{"formula": "orthorhombic SrGa2Se2Te2", "sg": "Cccm", "case": "using the BaGa2Se2Te2 cell parameters", "xc": "HISS", "calculated bandgap [eV]": 2.24}
{"formula": "LaPtAs", "sg": "I41md", "xc": "SevenNet-0 (machine-learned potential)", "remark": "without LO-TO splitting", "ω_max(Γ) [cm^-1]": 180}
{"formula": "rhombohedral Cs2H6GeO6", "sg": "R-3", "xc": "r2SCAN meta-GGA", "formation energy per atom [eV per atom]": -1.41}
{"formula": "CoBiSe", "sg": "Pmn21", "case": "on the lattice of CoBiTe", "xc": "HSEsol", "calculated bandgap [eV]": 0.00}
{"formula": "Zr2Ir3Cd2", "sg": "R-3m", "xc": "PET-OMat-S (machine-learned potential)", "bulk modulus B0 [GPa]": 130}
{"formula": "trigonal BaRh2O6", "sg": "P-31m", "xc": "MACE-MPA-0 (machine-learned potential)", "G_VRH [GPa]": 28.93, "Young's modulus (Voigt–Reuss–Hill average) [GPa]": 77.56, "second-order elastic constant C11 [GPa]": 149.6, "second-order elastic constant C12 [GPa]": 72.61, "second-order elastic constant C13 [GPa]": 47.61, "second-order elastic constant C33 [GPa]": 111.2}
{"formula": "tetragonal LaLuCu2O2Se2", "sg": "P4mm", "xc": "DFT (PBEsol)", "wavenumber of the lowest-lying optical phonon at the Brillouin zone centre (negative if imaginary) [cm^-1]": 55.78}
{"formula": "cubic Zn4PbGeO8", "sg": "F-43m", "xc": "DFT (PBEsol)", "remark": "without LO-TO splitting", "ω_max(Γ) [cm^-1]": 677}
{"formula": "cubic Ba2IrNiO6", "sg": "Fm-3m", "case": "(001) biaxial strain, ε = +2%", "xc": "PET-OMat-S (machine-learned potential)", "remark": "without LO-TO splitting", "ω_max(Γ) [cm^-1]": 689}
{"formula": "tetragonal Rb2KZrOF5", "sg": "I4mm", "xc": "HSE06 hybrid DFT", "calculated smallest valence-to-conduction band gap at the same k-point [eV]": 6.264}
{"formula": "tetragonal AlP", "sg": "P4_2/mnm", "xc": "HSE06 hybrid DFT", "remark": "doubtful: it includes the strain energy of another functional's geometry", "total energy per atom referenced to the zinc-blende (B3) structure [meV per atom]": 70.56}
{"formula": "In4BP4Sb", "sg": "R3m", "case": "at 3 GPa", "xc": "r2SCAN meta-GGA", "remark": "without LO-TO splitting", "ω_max(Γ) [cm^-1]": 558}